In5AlPAs5 (Pm)
functional: DFT (PBE)
remark: doubtful: it includes the strain energy of another functional's geometry
energy of formation: -0.26 eV/atom

In7Co2Tm (I4/mmm)
functional: DFT (PBE)
energy of formation: -0.11 eV/atom

NbWSe4 (P-6m2)
functional: DFT-LDA
remark: doubtful: it includes the strain energy of another functional's geometry
energy of formation: -0.73 eV/atom

NiDySi (Pnma)
functional: DFT (PBE)
energy of formation: -0.82 eV/atom

SnCrLu (Pnma)
functional: DFT (PBE)
energy of formation: -0.23 eV/atom

Zr2Si3C4Ge (R3m)
functional: PET-MAD-S 1.6 (machine-learned potential)
remark: doubtful: it includes the strain energy of another functional's geometry
energy of formation: -0.08 eV/atom

Pt3PdTi4Si4 (P-43m)
functional: DFT-LDA
energy of formation: -0.92 eV/atom

ZnCdGeO4 (Imma)
functional: PBE+D3(BJ)
remark: doubtful: it includes the strain energy of another functional's geometry
energy of formation: -1.37 eV/atom